rev-vdW-DF2 run on Pt in place of one Ta atom 0.6 Å below the N-terminated ε-TaN(10-11) surface finished: height of Pt above the clean surface's top atoms = -0.58 Å, displacement of Pt from the lattice site = 0.64 Å, distance from Pt to the nearest N = 2.05 Å, distance from Pt to the nearest Ta = 2.54 Å, Bader charge of Pt = -0.14 e, largest displacement of a host atom = 0.19 Å